First-principles data

Calculations on N dopant on the O site at the 180° (100) domain wall in orthorhombic Pca2_1 Hf₀.₅Zr₀.₅O₂ (with the tetragonal pattern kept and the polar layers in register, cations ordered in planes that alternate along c, charge -1, defect at (0.25, 0.25, 0.25) of the non-polar parent's cell, 4-fold O site, one defect per 51 Å² of wall, wall moving with oxygen staying in its cation tetrahedron) with r2SCAN on r2SCAN+rVV10 geometries (remark: not checked against measurements; the fixed cell favours places midway through a step; depends on the cell's width; uncorrected for its images' field, which can attract the wall) yield a migration barrier for the domain-wall step through the defect, easier direction of 0.328 eV, a ΔE‡ of the domain-wall step through the defect, harder direction of 0.337 eV, an overall DW propagation barrier across the defect site (easier direction) of 0.411 eV and an overall energy barrier for the domain wall to pass the defect, harder direction of 0.425 eV.

With r2SCAN meta-GGA, we obtain for an O atom (bonded to 1 In, 1 Ga and 1 Zn; 3.96 Å from the defect) at interstitial H (charge -1; as a hydroxyl; nearest metals Zn at 2.5 Å, Zn at 2.6 Å, In at 2.7 Å, In at 2.9 Å and Zn at 2.9 Å) in amorphous indium gallium zinc oxide with an atomic ratio of In:Ga:Zn = 2:1:3 (remark: such values missed their lab check; a learned potential made the glass; it may ionize in a larger cell; metals trap two of the electrons, and in HSE06 such forms are almost never as stable as charge +1) a ¹⁷O C_Q of 4.63 MHz and a quadrupolar asymmetry of 0.84.

With RPBE//rev-vdW-DF2, we obtain for the reaction CH2C(O)CHCCH* → CH2C(O)CHC* + CH* on Mo(110) (remark: not checked against measurements) a reaction energy with each species adsorbed separately of -0.24 eV.

Calculations on the third intermediate in the aqueous cleavage of the Si-O bond of Si(OH)3-OAs(OH)2 (a cluster model of arsenic-doped oxide) by HF with H3O⁺ (3 further explicit waters, etchant at 1 mol/L, its parts already together, associative path; at this point: adduct) with ωB97M-V/SMD//B3LYP-D4 yield a Si-O Wiberg bond order (bond to the leaving group) of 0.42, an IAO-derived charge of the silicon center of 1.92 e, a net atomic charge of the leaving O from IAO population analysis of -0.79 e and a Wiberg bond index (WBI) for the new Si-F bond of 0.52.

With DFT (PBEsol), we obtain for monoclinic (P21/c) Hf₀.₅Zr₀.₅O₂ with La on 12.5% of cation sites and F on 6.25% of anion sites (stress-free, one quasi-random Hf14Zr14La4O60F4 cell) (remark: not checked against measurements) a relative energy with respect to the ferroelectric Pca2_1 phase of -30.0 meV per formula unit.

Calculations on tetragonal calcium nickel nitride (CaNiN) [#131] with r2SCAN meta-GGA (remark: not checked against measurements) yield a fraction of the Fermi surface area on open sheets of 100 %.

With optB88-vdW//rev-vdW-DF2, we obtain for the reaction CHCHCH2O* → CCHCH2O* + H* on Co(0001) (remark: the same calculation in rev-vdW-DF2 missed its lab check) a forward barrier Ea,fwd, referenced to the adsorbed reactant of 0.30 eV.

With r2SCAN+rVV10 with HSE06 band edges, we obtain for the Re_Mo defect in alpha-molybdenum ditelluride (remark: spin-orbit coupling matters here, and is left out; less sure for a partly filled d or f shell) a (0/+) donor level above the valence band of 0.92 eV and a (0/+) donor level below the conduction band of 0.27 eV.

Calculations on the reaction N-H* + ZnEt2 → N-ZnEt* + C2H6 (first ligand exchange) on β-Si3N4(0001) with 6.0 NH2 and 6.0 NH per nm² (1.50 nm² cell) with HSE06-D3(BJ)//r2SCAN+rVV10 (remark: r2SCAN+rVV10 missed its lab check on barriers) yield a forward reaction barrier from the adsorbed state of 1.30 eV, a transition-state energy relative to the separated reactants of 0.53 eV, a barrier for the back reaction of the adsorbed products of 1.78 eV and an overall energy barrier including desorption (largest rise from any state to a later one) of 1.30 eV.

Calculations on Zn-Hf co-doped wurtzite AlN with 12.5% Zn and 12.5% Hf on the cation sites (stress-free, one quasi-random Al36Zn6Hf6N48 cell) with HSE06 hybrid DFT yield a static dielectric tensor component ε11 = ε22 at constant strain (3 ∥ c) of 8.93 and a static dielectric tensor component ε33 at fixed strain of 13.09.

Calculations on the B_Cd defect in hawleyite (cadmium sulfide) with DD-RSH-CAM yield a shortest B–S bond length, q = +1 of 2.01 Å and a boron displacement from the lattice site in the +1 charge state of 0.02 Å.

With HSE06 hybrid DFT, we obtain for a substitutional chlorine impurity (Cl_O) in an amorphous oxide of In and Zn in the atomic ratio 1:5 (at an O site originally bonded to Zn at 1.94 Å, Zn at 1.94 Å, Zn at 2.03 Å, Zn at 2.14 Å) (remark: a learned potential made the glass; not checked against measurements; one site in one model; includes a lasting rearrangement of the glass) a (−/+) transition level below the conduction band of -1.27 eV.

Calculations on gaseous InMe2(StBu) (name: (tert-butanethiolato)dimethylindium) with ωB97X-D3(BJ) yield a center-to-ligand In-C separation of 2.141 Å, an In–S distance of 2.373 Å, a ∠C–In–C of 125 deg, a smallest ∠(C–In–S) of 111 deg and a θ_max(C–In–S) of 123 deg.

With r2SCAN-D4//PBE0-D3(BJ), we obtain for the gas-phase reaction cyclo[CH(SiI3)CHCHCHCH] → cyclo[CHCHCHCHCHI] + SiI2 (remark: not checked against measurements) an enthalpy of reaction at 298 K of 282.6 kJ/mol.

Calculations on the Ge_Mo defect in 2H-molybdenum diselenide [#194] with DD-RSH-CAM yield a highest stable defect charge state of 0.00 e and a q_min (lowest stable charge state) of -2 e.

With DFT-LDA, we obtain for m-phase ZrO₂ (P21/c) containing yttrium at 6.25% and niobium at 6.25% of all cations (stress-free, one quasi-random Zr28Y2Nb2O64 cell) (remark: not checked against measurements) a direction-averaged optical permittivity of 5.35.

With r2SCAN meta-GGA, we obtain for a 180° domain wall of (010) orientation in HfO₂ in its polar orthorhombic Pca2_1 structure (with the tetragonal pattern kept and the polar layers shifted by half a cell, strained across the polar axis by -3% along a and 0% along b) (remark: not checked against measurements) a DW energy of 380.5 mJ/m², a domain-wall migration barrier for a one-step shift of the whole wall, with O staying in its cation tetrahedron of 113.3 mJ/m² and a ΔP across the wall (O staying in its cation tetrahedron) of 113.8 μC/cm2.

Calculations on aniline adsorbed on OH-terminated wurtzite ZnO(0001) with a bridging hydroxyl density of 5.6 nm⁻² (1.08 nm² cell) with rev-vdW-DF2//r2SCAN+rVV10 (remark: not checked against measurements; includes a rearrangement of the surface; the polar slab has an unscreened field) yield a molecular adsorption energy, E(surface + molecule) − E(surface) − E(molecule) of -1.34 eV.

With transition-state theory on ωB97M-V//r2SCAN+rVV10, we obtain for the reaction C4H9O2* + H* → C4H10O2 at a full inhibitor layer of butanal (bound by butanal + H* → C4H9O*; 3.0 per nm²) on hydroxylated m-ZrO₂(1̄11) with 4.5 bridging OH/nm² (1.33 nm² cell) (remark: r2SCAN+rVV10 missed its lab check on layers' densities and losses; the reference surface relaxed to a lower form) a common logarithm of the net per-site reaction rate in s⁻¹ at 150 °C, competition from other reactions ignored of -13.4, a common logarithm of the net per-site reaction rate in s⁻¹ at 250 °C, competition from other reactions ignored of -7.2, a common logarithm of the net per-site reaction rate in s⁻¹ at 350 °C, competition from other reactions ignored of -3.1 and a common logarithm of the net per-site reaction rate in s⁻¹ at 450 °C, competition from other reactions ignored of -0.1.

Calculations on the gas-phase dissociative electron attachment e⁻ + ScCl3(NCMe) → ScCl2(NCMe)⁻ (rearranged) + Cl (NCMe: acetonitrile) with ωB97M-V//ωB97X-D3(BJ) (remark: not checked against measurements) yield a thermodynamic threshold energy at 0 K of 1.54 eV.

Calculations on the gas-phase dissociation HfBr(NMe2) → Hf(NMe2) + Br with r2SCAN-D4//ωB97X-D3(BJ) (remark: not checked against measurements; the spin-orbit correction may lower a closed shell slightly too much) yield a dissociation energy at 0 K of 4.67 eV.

Calculations on the gas-phase dissociative ionization e⁻ + GeMe3(iPr) → GeMe3 + iPr⁺ + 2 e⁻ with PBE0-D3(BJ)//ωB97X-D3(BJ) (remark: not checked against measurements) yield a thermodynamic threshold energy at 0 K of 10.37 eV.

With PBE0-D3(BJ)//ωB97X-D3(BJ), we obtain for gaseous AsH2 (name: arsenic dihydride) an AIE of 9.49 eV.

With a collision-limit estimate on PBE0-D3(BJ), we obtain for the gas-phase reaction Ni(MeCp)(allyl) → Ni(allyl) + MeCp (remark: not checked against measurements) a log10 of an upper bound on the high-pressure rate constant in s⁻¹ at 200 °C of -18.9, a log10 of an upper bound on the high-pressure rate constant in s⁻¹ at 300 °C of -12.0 and a log10 of an upper bound on the high-pressure rate constant in s⁻¹ at 400 °C of -7.2.